[DFT (r2SCAN)] Cd2 La1 (P6/mmm, hexagonal): calculated band gap = 0.00 eV
[hybrid DFT (HSE06)] Mo1 O6 Zn3 (R3, rhombohedral): calculated band gap = 3.23 eV
[r2SCAN+rVV10] Cr4 S5 Se1 (C2, monoclinic): calculated band gap = 0.39 eV
[hybrid DFT (HSE06)] alpha-aluminum oxide: calculated band gap = 8.10 eV [measured: band gap 9.0 eV (sapphire)]
[r2SCAN+U] Li3 Mn9 O16 (C2, monoclinic): calculated band gap = 0.00 eV
[hybrid DFT (HSE06)] NaAgCuAuS2 (Cc): calculated band gap = 2.23 eV
[r2SCAN+rVV10] Au1 F3 Zn1 (Pca2_1, orthorhombic): calculated band gap = 0.80 eV
[DFT (PBEsol)] MoPt2-type CrNi2 (Immm, orthorhombic): calculated band gap = 0.00 eV